Pb$_{2}$Sb$_{2}$O$_{4}$BrCl (Amm2, orthorhombic), [001] axis strained uniaxially by +1.6% by GGA-PBEsol => static ε$_{r}$ 27.8